First-principles data

[MACE-MPA-0 (machine-learned potential)] Pd₆ZrCaSi₄ [P6/mmm, #191]: ΔEf = -0.7 eV atom⁻¹
[MACE-MPA-0 (machine-learned potential)] ordered Ca₀.₅Sr₀.₅PbO₃ [P4/mmm, #123]: ΔEf = -1.7 eV atom⁻¹
[GGA-PBE] Fe₄MgCaO₈ [R3m, #160]: ΔEf = -1.7 eV atom⁻¹
[SevenNet-0 (machine-learned potential)] Al6NP5 [C222]: ΔEf = -0.7 eV atom⁻¹
[LAK] Sr₂OI₂ [Cmmm, #65] (remark: doubtful: it includes the strain energy of another functional's geometry): ΔEf = -2.2 eV atom⁻¹
[GGA-PBE] SnHfSr₂O₆ [I4/m, #87] (remark: doubtful: it includes the strain energy of another functional's geometry): ΔEf = -2.8 eV atom⁻¹
[r²SCAN] AlIn₅Sb₂As₄ [Pmm2, #25]: ΔEf = -0.4 eV atom⁻¹
[PET-OMat-S (machine-learned potential)] ordered Ge₀.₃₇₅Si₀.₆₂₅ [P3m1, #156]: ΔEf = 0.0 eV atom⁻¹
[PBE+D3(BJ)] PbCdCa [P6̄2m, #189]: ΔEf = -0.4 eV atom⁻¹
[rev-vdW-DF2] B20 manganese monogermanide: ΔEf = -0.1 eV atom⁻¹
[GGA-PBE] Ni₆SrB₄ [P3̄m1, #164]: ΔEf = -0.3 eV atom⁻¹
[r²SCAN] SnSi₅Ge₆ [Cm, #8] (remark: doubtful: it includes the strain energy of another functional's geometry): ΔEf = 0.1 eV atom⁻¹